DFT results

r²SCAN predicts that ordered InP0.8Sb0.2 (space group I-4) has a m_h* (harmonic average over directions) of 0.138 mₑ.
PBEsol+D3(BJ) predicts that AsPN2F4 (space group Cm) (remark: doubtful) has a m_h* (harmonic average over directions) of 3.016 mₑ.
LAK predicts that potassium sodium phosphide (KNa2P) (space group Fm-3m) has a m_h* (harmonic average over directions) of 0.470 mₑ.
TM predicts that potassium sodium mercury arsenide (K2Na2HgAs2) (space group R-3m) has a m_h* (harmonic average over directions) of 1.140 mₑ.
GGA-PBEsol predicts that yttrium scandium copper oxide (YScCu2O4) (space group P-3m1) (remark: doubtful) has a m_h* (harmonic average over directions) of 1.832 mₑ.
WC predicts that indium gallium aluminum phosphide (InGaAl4P6) (space group P1) has a m_h* (harmonic average over directions) of 0.300 mₑ.
r2SCAN+rVV10 predicts that Fr2TeS2 (space group Cmc2_1) has a m_h* (harmonic average over directions) of 4.472 mₑ.
LDA+U gives lead manganese bromide (PbMnBr4) (space group P2/m) a m_h* (harmonic average over directions) of 0.991 mₑ and a largest atomic spin magnetic moment of 4.606 μ_B.